Calculated properties

compound  system  functional  remark  result
α-cristobalite SiO2(101) with 4.9 single silanols per nm²  C atom (in C9H24N3Zr; bonded to 3 H and N; 3.3 Å above the adsorbate-free surface's top heavy atom) of the adsorbed product of the step O-H* + Zr(NEtMe)4 → O-Zr(NEtMe)3* + HNEtMe, coverage 0.61 per nm²  PBEsol ΔSCF on r2SCAN+rVV10 geometries  not checked against measurements; the product may have lower forms  ΔEB C 1s relative to Zr(NEtMe)4 in the gas phase, C with 3 H and N neighbours, averaged over 4 atoms 0.29 eV
exchange reaction WH3(O)Cl(g) + BH3(g) → WH4(O)(g) + BH2Cl(g)  -  CCSD(T)//ωB97X-D3(BJ)  not checked against measurements  molar reaction enthalpy ΔrH at T = 298 K 100.5 kJ/mol